r2SCAN+rVV10 predicts that a Cl atom (bonded to Al; one of 3 alike) of intact adsorbed AlCl3 on α-cristobalite SiO2(101) with 4.9 F per nm² (coverage 0.61 per nm²) has an interatomic distance between bonded Cl and Al atoms of 2.09 Å and a vertical offset Δz from the highest non-H atom of the pre-adsorption surface of 1.4 Å.